First-principles data

When F on O's site next to Sr on Hf's site in monoclinic HfO2 in P21/c (charge 0, spin 1/2, on the O site with 3 Hf at a mean 2.08 Å, about C1 symmetry, nucleus: Hf with 7 O at 2.04 to 2.23 Å, 3.08 Å from the atom with the most spin) is calculated with r2SCAN on HSE06 geometries (remark: this charge is never the stable one; the isotropic part lacks core polarization), the A_iso(¹⁷⁷Hf) is -7.37 MHz and the ¹⁷⁷Hf dipolar HFC A_dip (A∥ = A_iso + 2A_dip) is -0.35 MHz.